DFT results

With r2SCAN+U shifted to the HSE06 gap, we obtain for KCr3(SO4)2(OH)6 (R-3m) a long-wavelength index of refraction of 1.71, a clamped-ion dielectric permittivity ε(∞) of 2.92, a n(589 nm) of 1.73, an optical anisotropy Δn in the long-wavelength limit of 0.024, a double refraction for 589 nm light of 0.027 and an Abbe coefficient of 50.